| formula | case | theory | remark | arsenic-75 quadrupolar coupling constant CQ [MHz] | asymmetry of the EFG tensor | atomic spin population (Voronoi partitioning) [electrons] | spin-up minus spin-down s occupation in the atom's PAW sphere [electrons] | p contribution to the site's PAW-sphere spin magnetisation [electrons] |
|---|---|---|---|---|---|---|---|---|
| zinc-blende GaAs | Pt replacing Ga, charge +1, spin 1, about Cs symmetry, nucleus: As with 4 Ga at 2.45 to 2.46 Å, 6.2 Å from the atom with the most spin, mean of 2 alike, the higher in isotropic coupling's size of 2 such | hybrid DFT (HSE06) | the ground state is unsure; sensitive to the k-mesh | 13.9 | 0.07 | 0.026 | 0.002 | 0.013 |